DFT results

A carbon–silicon divacancy in 4H-silicon carbide (4H polytype, charge +1, spin 3/2, on the hexagonal site of C and the hexagonal site of Si, about C3v symmetry, nucleus: C with 3 Si at 1.84 to 1.85 Å, with the most spin, mean of 3 alike) was studied in DD-PBE0 on HSE06 geometries (remark: a state with opposed spins is lower; not HSE06's ground state), where its isotropic ¹³C hyperfine coupling a equals 32.4 MHz, its axial ¹³C hyperfine coupling b (A∥ = a + 2b) equals 20.9 MHz and its net spin on the atom (in its Voronoi cell) equals 0.745 electrons.